DFT results

With PBEsol, we obtain for Bi_4 cluster supported on a MoS$_{2}$ monolayer (most favorable adsorption geometry found, cluster unreacted with the surface) (remark: the same calculation in r2SCAN+rVV10 missed its lab check) a −E$_{form}$ per atom of the adsorbed cluster, relative to isolated adatoms (positive = stable) of 2.16 eV, a ΔE for detaching one adatom to infinite separation on the surface of 3.56 eV, an energy released per atom on forming the adsorbed cluster from free gas-phase atoms (positive if exothermic) of 2.49 eV and an energy required to break up into separate 2- and 2-atom clusters on the surface of 3.36 eV.

With RPBE//rev-vdW-DF2, we obtain for the reaction Pt(MeCp)* → Pt(cyclo[C(CH2)CHCHCHCH])* + H* on Si-terminated PtSi(011) (axes b < a < c) (remark: this method puts whole depositions too far uphill) a reaction energy E$_{rxn}$, non-interacting separate adsorbates of -0.75 eV.

With RPBE, we obtain for hydrogen grain boundary diffusion in fcc rhodium at the Σ9 (221)[1-10] symmetric tilt GB (remark: the same calculation in r2SCAN missed its lab check) a segregation energy relative to the most stable site in bulk Rh (negative = favourable) of -0.27 eV.

Calculations on substitutional yttrium on the calcium site (Y$_{\mathrm{Ca}}$) in fluorite calcium difluoride with HSE06 (remark: this method missed its lab check on levels) yield a ZPL (h⁺ capture at q = 0) of 8.85 eV, a d$_{FC}$ (hole capture, initial charge state 0) of 1.65 eV, an average phonon energy for hole capture in charge state 0 of 47 meV, a HR factor S, lower limit (h⁺ capture, charge state 0) of 35.4, a classical hole capture barrier from the configuration coordinate diagram (initial charge 0) of 7.84 eV and a luminescence peak if a centre of charge 0 captures a hole radiatively of 7.20 eV.